compound; space group; method; formation energy [eV/atom]
Ba2Nb2O5; P4/mmm; r2SCAN; -2.79